InNb4S8 [P63/mmc] was studied in r2SCAN, where its optical absorption per unit volume of a small spherical particle in water between 400 and 700 nm equals 6.5 μm²/μm³ and its optical absorption per unit volume of a small spherical particle in water between 700 and 1350 nm equals 4.8 μm²/μm³.
Within r2SCAN, ScMnNi [Imma] is found to have a saturation magnetization of 0.78 T and a spin polarization ratio at the Fermi level of -38 %.
Within HSE06, VFe4AlSi2 [R-3m, rhombohedral] is found to have a calculated Eg^dir of 1.71 eV and a calculated electronic band gap Eg with SOC included of 1.41 eV.
Within r2SCAN, Sc4Pd2AuIn [R-3m, rhombohedral] is found to have a bulk resistivity times mean free path along the axis where the product is largest of 14.6 ×10⁻¹⁶ Ω m².